Within DFT (r2SCAN), Pb incorporated on the Na sublattice in cubic NaCu2 in No. 227 (1 out of 8) is found to have a density of states within about 0.4 eV of the Fermi energy of 0.308 states/eV per atom.
A neutral As-on-Sb antisite defect (site 1 of 2) in trigonal In3AsSb2 in No. 156 (24 atoms/cell) was studied in DFT (PBEsol) (remark: doubtful), where its density of states within about 0.4 eV of the Fermi energy equals 0.062 states/eV per atom.
Sb incorporated on the Si sublattice (site 4 of 7) in monoclinic ordered Sn0.5Si3.5GeC3 in No. 6 (1 out of 14) was studied in DFT (r2SCAN), where its density of states within about 0.4 eV of the Fermi energy equals 0.142 states/eV per atom.
Within DFT (PBEsol), O incorporated on the N sublattice (next to 2 Nb and 4 Zr) in orthorhombic ZrNbN2 in No. 51 (x_O = 25%) is found to have a density of states within about 0.4 eV of the Fermi energy of 0.310 states/eV per atom.
Al incorporated on the Sn sublattice (site 1 of 2) in a sheet of CdSn3O4 (x_Al = 16.7%) was studied in PBE+D3(BJ) (remark: doubtful: the average over energy may be far from the value at the Fermi level itself, and can even change the other way), where its density of states within about 0.4 eV of the Fermi energy equals 0.176 states/eV per atom.
P incorporated on the Si sublattice (site 2 of 6) in rhombohedral ordered Sn0.2Ge0.2Si0.6 in No. 160 (1 out of 18) was studied in DFT (r2SCAN) (remark: doubtful), where its density of states within about 0.4 eV of the Fermi energy equals 0.129 states/eV per atom.
triclinic NbWMo2S8 in No. 1 was studied in DFT (PBE) (remark: doubtful), where its density of states within about 0.4 eV of the Fermi energy equals 0.242 states/eV per atom.
Within DFT (PBEsol), In incorporated on the Al sublattice (site 4 of 5) in trigonal ordered W0.5Mo0.5Al5 in No. 149 (1 out of 40) is found to have a density of states within about 0.4 eV of the Fermi energy of 0.200 states/eV per atom.
Within DFT (PBEsol), a 2D slab of HfSn3Te2S6 is found to have a density of states within about 0.4 eV of the Fermi energy of 0.180 states/eV per atom.
Within PBE+D3(BJ), a neutral vacancy on the Ga sublattice in trigonal GaBBi2 in No. 156 (36 atoms/cell) is found to have a density of states within about 0.4 eV of the Fermi energy of 0.215 states/eV per atom.
Sn incorporated on the Nb sublattice in tetragonal Ti2NbN3 in No. 139 (1 out of 5) was studied in DFT (r2SCAN), where its density of states within about 0.4 eV of the Fermi energy equals 0.433 states/eV per atom.
tetragonal ordered Ti3In0.5Al0.5C in No. 123 was studied in DFT (PBE), where its density of states within about 0.4 eV of the Fermi energy equals 0.661 states/eV per atom.
hexagonal hafnium(IV) carbide in No. 194 was studied in DFT (PBE), where its density of states within about 0.4 eV of the Fermi energy equals 0.096 states/eV per atom.
A neutral vacancy on the Ti sublattice in trigonal Ti3Co3GeSi2 in No. 157 (27 atoms/cell) was studied in DFT (PBEsol), where its density of states within about 0.4 eV of the Fermi energy equals 0.735 states/eV per atom.
Within LAK, rhombohedral ZnAl6 in No. 166 is found to have a density of states within about 0.4 eV of the Fermi energy of 0.311 states/eV per atom.
Within DFT (r2SCAN), a neutral interstitial H atom in monoclinic In3Cu5O4 in No. 3 (24 atoms/cell) is found to have a density of states within about 0.4 eV of the Fermi energy of 0.125 states/eV per atom.
Within DFT (PBE), P incorporated on the Te sublattice (site 2 of 3) in monoclinic PtSTe in No. 8 (1 out of 12) is found to have a density of states within about 0.4 eV of the Fermi energy of 0.262 states/eV per atom.
Hf incorporated on the Zr sublattice in hexagonal zirconium(III) nitride in No. 194 (x_Hf = 12.5%) was studied in DFT (r2SCAN), where its density of states within about 0.4 eV of the Fermi energy equals 0.257 states/eV per atom.
Rh incorporated on the Pt sublattice in trigonal TiPtSe4 in No. 164 (1 out of 6) was studied in GFN1-xTB (tight binding) (remark: doubtful: it relaxed to a cell whose proportions differ from the given one's by over 8%), where its density of states within about 0.4 eV of the Fermi energy equals 0.885 states/eV per atom.
Within DFT (PBE), monoclinic W2MoN3 in No. 8 is found to have a density of states within about 0.4 eV of the Fermi energy of 0.541 states/eV per atom.
Within DFT (LDA), As substituting for S (next to 3 Mo) in TaMoS4 in P-6m2 (1 in 16) (remark: doubtful) is found to have a density of states within about 0.4 eV of the Fermi energy of 0.460 states/eV per atom.
Within PBE+D3(BJ), a neutral Mo-on-Nb antisite defect in hexagonal NbMoSe4 in No. 187 (24 atoms/cell) (remark: doubtful) is found to have a density of states within about 0.4 eV of the Fermi energy of 0.318 states/eV per atom.
Pd substituting for Pt in Pt in Fm-3m (1 in 27) was studied in DFT (r2SCAN), where its density of states within about 0.4 eV of the Fermi energy equals 1.486 states/eV per atom.
A neutral vacancy on the C sublattice (site 2 of 4) in monoclinic Zr2Ta5C7 in No. 12 (28 atoms/cell) was studied in DFT (r2SCAN), where its density of states within about 0.4 eV of the Fermi energy equals 0.293 states/eV per atom.
cubic Sr2TaTiO6 in No. 225 was studied in MS2, where its density of states within about 0.4 eV of the Fermi energy equals 0.204 states/eV per atom.
Within DFT (PBE), Cd incorporated on the Ga sublattice in tetragonal BaCuGaP2 in No. 119 (1 out of 5) (remark: doubtful) is found to have a density of states within about 0.4 eV of the Fermi energy of 0.204 states/eV per atom.
monoclinic Ag5CuSn2 in No. 11 was studied in BLYP (remark: doubtful), where its density of states within about 0.4 eV of the Fermi energy equals 0.239 states/eV per atom.
Mo incorporated on the Ti sublattice in orthorhombic TiTaSi4 in No. 22 (1 out of 6) was studied in r²SCAN+D3(BJ)-ATM, where its density of states within about 0.4 eV of the Fermi energy equals 0.295 states/eV per atom.
Within DFT (LDA), tetragonal ordered Al0.5Ga0.5As in No. 123 is found to have a density of states within about 0.4 eV of the Fermi energy of 0.436 states/eV per atom and an AlAs–GaAs mixing energy (Fm-3m endmembers as reference) of 3.178 meV per atom.
Within r²SCAN+rVV10, hexagonal NbVN2 in No. 187 is found to have a density of states within about 0.4 eV of the Fermi energy of 0.183 states/eV per atom.
Nb incorporated on the Zr sublattice (next to 3 Ge and 4 Si) in monoclinic ordered ZrSi0.5Ge0.5 in No. 11 (x_Nb = 25%) was studied in DFT (PBE), where its density of states within about 0.4 eV of the Fermi energy equals 0.399 states/eV per atom.
Within DFT (LDA), a neutral Sn-on-S antisite defect (next to 3 Zr) in trigonal ZrSnS2Te2 in No. 156 (24 atoms/cell) is found to have a density of states within about 0.4 eV of the Fermi energy of 0.470 states/eV per atom.